Computed values

HSE06 (partly with r2SCAN force constants) + T-matrix and Boltzmann transport predicts that Li on C's site in 4H-SiC (P63mc) (4H polytype, quasi-cubic (k) C site, charge -1, Li relaxed off the site, like an interstitial beside a vacancy, no free-carrier scattering, averaged over directions) (remark: the same calculation in r2SCAN missed its lab check on dopants that give free carriers; the defect's scattering is probably a little low; from a small supercell, whose images affect the defect strongly) has a lattice heat conductivity for 1 × 10¹⁷ defects per cubic centimetre at 300 K of 470 W/(m K), a lattice component of the thermal conductivity at 300 K with 1 × 10¹⁸ defects per cm³ of 459 W/(m K), a lattice heat conductivity for 1 × 10¹⁹ defects per cubic centimeter at 300 K of 385 W/(m K) and a lattice contribution to the thermal conductivity at 300 K with 1 × 10²⁰ defects per cm³ of 211 W/(m K).